{"formula": "BaYMn₂O₅", "sg": "P4/nmm, no. 129", "xc": "r2SCAN+U", "calculated band gap [eV]": 0.00}